Hg2WO4 in C2/c | r²SCAN+rVV10 | root mean square displacement (RMSD) of O along the crystallographic a axis at 298 K: 0.118 angstrom | u_rms(O) along b at 298 K: 0.110 angstrom | root mean square atomic displacement (O, ∥ c, 298 K): 0.119 angstrom